DFT results

formula & symmetry & theory & average DOS within approximately ±0.2 eV of the Fermi level [states/eV per atom] & spin polarization near the Fermi level [%] & maximum site-projected spin moment [Bohr magnetons] \\
\hline
LiSr₂RuO₆ & I4/m & N12 & 0.523 & 33.23 & 0.336 \\